DFT results

With HSE06, we obtain for the (100) surface of Cd5S2Te3 in Imm2 (8.8 Å film) an electron affinity χ of 3.7 eV.
Calculations on a sheet of monoclinic BiTe2 in C2/m (3 layers) with r2SCAN+rVV10 yield an electron affinity χ of 4.0 eV.
Calculations on a (100)-oriented Ruddlesden-Popper Ba2ZrO4 surface (10.4 Å film) with WC yield an electron affinity χ of 0.4 eV.
With r2SCAN, we obtain for the (11-20) surface of Ga2AlB2As5 in R3m (3.7 Å film) an electron affinity χ of 3.9 eV.
Calculations on a (100)-oriented orthorhombic Pb3Sn2SeTe4 surface in Imm2 (8.9 Å film) with TM yield an electron affinity χ of 3.9 eV.
Calculations on a sheet of monoclinic Sn4PtS3Se7 in Cm (1 layer) with rev-vdW-DF2 (remark: doubtful) yield an electron affinity χ of 5.3 eV.
Calculations on a (100)-oriented tetragonal sodium aluminum iodide surface in I-4 (10.7 Å film) with r2SCAN+rVV10 yield an electron affinity χ of 2.4 eV.
With rVV10, we obtain for a sheet of monoclinic Sb2STe2 in Pm (1 layer) (remark: doubtful) an electron affinity χ of 4.8 eV.